DFT results

compound, case, method, average effective coordination number of In, average bond length of In [Å], average effective coordination number of Zr, average bond length of Zr [Å], average effective coordination number of O, average bond length of O [Å]
polar orthorhombic (Pca21) ZrO2 with In on 6.25% of the cation sites and compensating vacancies on 1.56% of the O sites, "clamped to the polar phase's (001) plane at 0% biaxial strain, in its own lowest orientation, one quasi-random Zr30In2O63 cell", r2SCAN+rVV10, 6.2, 2.185, 6.7, 2.144, 3.4, 2.145